{"formula": "V5CrF24", "sg": "P2", "xc": "r²SCAN+rVV10", "E_form [eV atom⁻¹]": -3.08}
{"formula": "TiNb7N12", "sg": "Pm", "xc": "r²SCAN", "E_form [eV atom⁻¹]": -1.16}
{"formula": "Ca2Al2Hf2O9", "sg": "Pbcn", "xc": "r²SCAN", "E_form [eV atom⁻¹]": -3.55}
{"formula": "Cu3Zr3GeSi2", "sg": "Fmmm", "xc": "r²SCAN", "mean E_vac for a set of vacancies [eV]": 2.39}
{"formula": "AcSi", "sg": "Cmcm", "xc": "RPA on RPBE's orbitals, for r²SCAN+rVV10's lowest face", "surface formation energy calculated within the random-phase approximation (RPA) [J/m2]": 0.79}
{"formula": "Al5Be10Au16Cu4Ir10", "sg": "I4/m", "xc": "r²SCAN", "V/N [Å3/atom]": 13.6}
{"formula": "Sc3SiSe2", "sg": "C2/c", "case": "(10-1) surface plane", "xc": "r²SCAN+rVV10", "γ_surf [J/m2]": 0.84}
{"formula": "AuCu11Sr3RbO16", "sg": "Imm2", "xc": "HSE06", "remark": "the magnetic order is undecided", "magnetic moment [Bohr magnetons per atom]": 0.03}